Nb-O hydrolysis step in acidic wet etching of Nb2O5 (modeled by the NbO(OH)2-ONbO(OH)2 cluster) with aqueous H3O⁺, 3 further explicit waters, etchant at 1 mol/L, hydrolysis
functional: ωB97M-V/SMD//B3LYP-D4
remark: this method missed its lab check; in ωB97M-V/SMD it lies below a neighboring minimum, so is no barrier from that side; includes the metal's uptake of water; the metal may hold too few waters; forms with a further bridge, which can be much lower, were left out
Gibbs free energy of activation for Nb–O bond cleavage at 25 °C relative to the separated reactants: 34.0 kJ/mol

the aqueous oxidation of the Ge-H bond of Ge(GeH3)3-H (a cluster model of germanium) by H2O2, 3 further explicit waters, etchant at 1 mol/L, one-step oxidation
functional: ωB97M-V/C-PCM//B3LYP-D4
remark: this method missed its lab check; probably too high, as this functional overestimates saddles with a long O-O bond
ΔG(separated reactants → TS) at 25 °C with Ge–O/H–O forming, Ge–H/O–O breaking and 4 H transferring: 164.3 kJ/mol

Si(CH3)3–OH + H3PO4 (aqueous Si–O cleavage, low-k organosilicate cluster model), 3 further explicit waters, etchant at 1 mol/L, direct path with no adduct
functional: ωB97M-V/C-PCM//B3LYP-D4
remark: this method missed its lab check; a structure keeps a stray imaginary mode
Gibbs energy of the transition state relative to the separated reactants (Si-O forms and Si-O breaks, 25 °C): 99.9 kJ/mol

the aqueous oxidation of the Ge-Ge bond of GeH2(GeH3)-GeH3 (a cluster model of germanium) by H2O2 with HCl, 3 further explicit waters, etchant at 1 mol/L, its parts already together, one-step oxidation
functional: ωB97M-V/C-PCM//B3LYP-D4
remark: this method missed its lab check; probably too high, as this functional overestimates saddles with a long O-O bond
Gibbs energy of the transition state relative to the separated reactants (2 Ge-O bonds form, Ge-Ge breaks, O-O breaks and H transfer, 25 °C): 161.4 kJ/mol

Ge–H bond oxidation by peracetic acid (PAA) in water for the Ge(SiH3)2(OH)-H cluster model of SiGe, 3 further explicit waters, etchant at 1 mol/L, one-step oxidation
functional: ωB97M-V/C-PCM//B3LYP-D4
remark: this method missed its lab check; probably too high, as this functional overestimates saddles with a long O-O bond
ΔG(separated reactants → TS) at 25 °C with Ge–O/H–O forming, Ge–H/O–O breaking and 2 H transferring: 132.0 kJ/mol

the aqueous cleavage of the Si-Br bond of SiH(SiH3)2-Br (a cluster model of silicon after a halogen's etch) by HF, 3 further explicit waters, etchant at 1 mol/L, direct path with no adduct
functional: PBE0-D3(BJ)/SMD//B3LYP-D4
remark: this method missed its lab check; in ωB97M-V/SMD it lies below a neighboring minimum, so is no barrier from that side
G_rel of the TS (Si–F formation + Si–Br scission + 2 H transfers, 25 °C, zero at isolated reactants): 30.9 kJ/mol

the aqueous cleavage of the Si-O bond of Si(CH3)2(OH)-OSi(OH)3 (a cluster model of a low-k organosilicate) by H3PO4, 3 further explicit waters, etchant at 1 mol/L, direct path with no adduct
functional: PBE0-D3(BJ)/SMD//B3LYP-D4
remark: this method missed its lab check
ΔG‡ relative to separated reactants (Si-O forming, Si-O breaking, 2 H transfers, 25 °C): 93.4 kJ/mol
product-complex free energy at 25 °C, referenced to the free reactants: 10.2 kJ/mol

aqueous cleavage of the Sn-O bond of Sn(CH3)(OH)2-OSn(OH)2CH3 (a cluster model of a tin-oxo resist) by acid hydrolysis with H3O⁺, 3 further explicit waters, etchant at 1 mol/L, hydrolysis
functional: ωB97M-V/SMD//B3LYP-D4
remark: this method missed its lab check; no saddle was found, so a constrained structure stands in for it; includes the metal's uptake of water; the metal may hold too few waters; forms with a further bridge, which can be much lower, were left out
Gibbs free energy of activation for Sn–O bond cleavage at 25 °C relative to the separated reactants: -11.6 kJ/mol

oxidative attack of Br2 on the Si–Si bond of Si(OH)3–SiH3 (a cluster representing silicon) in water, 3 further explicit waters, etchant at 1 mol/L, one-step oxidation
functional: ωB97M-V/C-PCM//B3LYP-D4
remark: this method missed its lab check
Gibbs energy of the transition state relative to the separated reactants (2 Si-Br bonds form, Si-Si breaks and Br-Br breaks, 25 °C): 82.2 kJ/mol
product-complex free energy at 25 °C, referenced to the free reactants: -347.1 kJ/mol

the aqueous cleavage of the Si-Si bond of Si(SiH3)2(OH)-SiH3 (a cluster model of silicon) by water, no further explicit waters, etchant at 1 mol/L, direct path with no adduct
functional: r2SCAN-D4/SMD//B3LYP-D4
remark: this method missed its lab check
Gibbs energy of the transition state relative to the separated reactants (Si-O forms, Si-Si breaks and H transfer, 25 °C): 149.1 kJ/mol
product-complex free energy at 25 °C, referenced to the free reactants: -63.0 kJ/mol

the aqueous cleavage of the Sn-O bond of Sn(CH3)(OH)2-OSn(OH)2CH3 (a cluster model of a tin-oxo resist) by water (helped by NH3), 3 further explicit waters, etchant at 1 mol/L, hydrolysis
functional: ωB97M-V/C-PCM//B3LYP-D4
remark: this method missed its lab check; no saddle was found, so a constrained structure stands in for it; includes the metal's uptake of water; the metal may hold too few waters; forms with a further bridge, which can be much lower, were left out
Gibbs free energy of activation for Sn–O bond cleavage at 25 °C relative to the separated reactants: 2.9 kJ/mol

the aqueous cleavage of the Zr-N bond of Zr(OH)3-NHZr(OH)3 (a cluster model of the oxidised surface of a nitride of Zr) by OH⁻, 3 further explicit waters, etchant at 1 mol/L, hydrolysis
functional: ωB97M-V/SMD//B3LYP-D4
remark: this method missed its lab check; no saddle was found, so a constrained structure stands in for it; includes the metal's uptake of water; the metal may hold too few waters; forms with a further bridge, which can be much lower, were left out
Gibbs free energy of activation for Zr–N bond cleavage at 25 °C relative to the separated reactants: -117.9 kJ/mol

oxidation of the In–Sb bond in the InSb cluster model InCl2(H2O)-SbH2 by Br2 in aqueous solution, 3 further explicit waters, etchant at 1 mol/L, one-step oxidation
functional: ωB97M-V/SMD//B3LYP-D4
remark: this method missed its lab check; in ωB97M-V/SMD it lies below a neighboring minimum, so is no barrier from that side; includes the metal's uptake of water; the metal may hold too few waters
Gibbs free energy of the transition state (In–Br and Sb–Br formation, In–Sb and Br–Br cleavage) relative to the separated reactants at 25 °C: 42.9 kJ/mol

aqueous oxidation of the Si-H bond of SiH(SiH3)2-H (a cluster model of silicon) by H2O2 with H3O⁺, 3 further explicit waters, etchant at 1 mol/L, its parts already together, one-step oxidation
functional: ωB97M-V/SMD//B3LYP-D4
remark: this method missed its lab check; probably too high, as this functional overestimates saddles with a long O-O bond
ΔG(separated reactants → TS) at 25 °C with Si–O/H–O forming, Si–H/O–O breaking and 2 H transferring: 144.6 kJ/mol

reaction of aqueous OH⁻ with SiH(SiH3)2-Br (a cluster model of Si after halogen etching) that breaks the Si-Br bond, 3 further explicit waters, etchant at 1 mol/L, direct path with no adduct
functional: PBE0-D3(BJ)/SMD//B3LYP-D4
remark: this method missed its lab check; no saddle was found, so a constrained structure stands in for it
Gibbs free energy of the transition state (Si–O formation, Si–Br cleavage and H transfer) relative to the separated reactants at 25 °C: 38.0 kJ/mol

aqueous acid etch step on an oxidized Zr nitride surface (cluster Zr(OH)3-NHZr(OH)3, Zr-N bond hydrolyzed with H3O⁺), 3 further explicit waters, etchant at 1 mol/L, hydrolysis
functional: PBE0-D3(BJ)/SMD//B3LYP-D4
remark: this method missed its lab check; no saddle was found, so a constrained structure stands in for it; includes the metal's uptake of water; the metal may hold too few waters; forms with a further bridge, which can be much lower, were left out
Gibbs free energy of activation for Zr–N bond cleavage at 25 °C relative to the separated reactants: -94.3 kJ/mol

the aqueous cleavage of the Mo-O bond of MoO2(OH)-OMoO2OH (a cluster model of MoO3) by acid hydrolysis with H3O⁺, 3 further explicit waters, etchant at 1 mol/L, hydrolysis
functional: LC-ωPBE-D3(BJ)/SMD//B3LYP-D4
remark: this method missed its lab check; in ωB97M-V/SMD it lies below a neighboring minimum, so is no barrier from that side; probably too high, as the hydronium must stay beside the bond; includes the metal's uptake of water; the metal may hold too few waters; forms with a further bridge, which can be much lower, were left out
Gibbs free energy of activation for Mo–O bond cleavage at 25 °C relative to the separated reactants: 55.8 kJ/mol

the aqueous oxidation of the Ge-H bond of Ge(SiH3)(OH)2-H (a cluster model of SiGe) by H2O2, 3 further explicit waters, etchant at 1 mol/L, one-step oxidation
functional: ωB97M-V/C-PCM//B3LYP-D4
remark: this method missed its lab check; probably too high, as this functional overestimates saddles with a long O-O bond
ΔG(separated reactants → TS) at 25 °C with Ge–O/H–O forming, Ge–H/O–O breaking and 4 H transferring: 159.2 kJ/mol

aqueous cleavage of the Zn-O bond of Zn(OH)(H2O)2-OSn(OH)3 (a cluster model of an oxide of In, Ga, Zn or Sn, such as IGZO or ITO) by acid hydrolysis with H3O⁺, 3 further explicit waters, etchant at 1 mol/L, hydrolysis
functional: ωB97M-V/SMD//B3LYP-D4
remark: this method missed its lab check; includes the metal's uptake of water; the metal may hold too few waters; forms with a further bridge, which can be much lower, were left out
Gibbs free energy of activation for Zn–O bond cleavage at 25 °C relative to the separated reactants: -94.7 kJ/mol
product-complex free energy at 25 °C, referenced to the free reactants: -101.6 kJ/mol

aqueous reaction between the OH⁻ anion and SiH3-Br that breaks the Si–Br bond, 3 further explicit waters, etchant at 1 mol/L, direct path with no adduct
functional: DLPNO-CCSD(T)/CBS//B3LYP-D4 plus ωB97M-V/SMD solvation
remark: this method missed its lab check; no saddle was found, so a constrained structure stands in for it; in ωB97M-V/SMD it lies below a neighboring minimum, so is no barrier from that side
Gibbs free energy of the transition state (Si–O formation, Si–Br cleavage and H transfer) relative to the separated reactants at 25 °C: 31.8 kJ/mol

acid-assisted hydrolytic rupture of the Si–F bond in Si(SiH3)3–F (a cluster mimicking halogen-etched silicon) by the H3O⁺ ion in aqueous media, 1 further explicit water, etchant at 1 mol/L, direct path with no adduct
functional: DLPNO-CCSD(T)/CBS//B3LYP-D4 plus ωB97M-V/SMD solvation
remark: this method missed its lab check; no saddle was found, so a constrained structure stands in for it; with so few waters the separated reactants lie too high, so the etchant seems too reactive
Gibbs free energy of the transition state (Si–O formation, Si–F cleavage and H transfer) relative to the separated reactants at 25 °C: 104.9 kJ/mol

the aqueous oxidation of the Ge-Ge bond of GeH2(GeH3)-GeH3 (a cluster model of germanium) by H2O2 with NH3, 3 further explicit waters, etchant at 1 mol/L, its parts already together, one-step oxidation
functional: ωB97M-V/C-PCM//B3LYP-D4
remark: this method missed its lab check; probably too high, as this functional overestimates saddles with a long O-O bond
Gibbs energy of the transition state relative to the separated reactants (2 Ge-O bonds form, Ge-Ge breaks and O-O breaks, 25 °C): 151.3 kJ/mol

the aqueous cleavage of the Si-Cl bond of Si(SiH3)3-Cl (a cluster model of silicon after a halogen's etch) by F⁻, no further explicit waters, etchant at 1 mol/L, direct path with no adduct
functional: ωB97M-V/SMD//B3LYP-D4
remark: this method missed its lab check; no saddle was found, so a constrained structure stands in for it; with so few waters the separated reactants lie too high, so the etchant seems too reactive
ΔG‡ relative to separated reactants (Si-F forming, Si-Cl breaking, 25 °C): 19.2 kJ/mol

reaction of aqueous HF2⁻ with Si(SiH3)3-Cl (a cluster model of Si after halogen etching) that breaks the Si-Cl bond, 3 further explicit waters, etchant at 1 mol/L, direct path with no adduct
functional: DLPNO-CCSD(T)/CBS//B3LYP-D4 plus ωB97M-V/SMD solvation
remark: this method missed its lab check; no saddle was found, so a constrained structure stands in for it
ΔG‡ relative to separated reactants (Si-F forming, Si-Cl breaking, 25 °C): 60.8 kJ/mol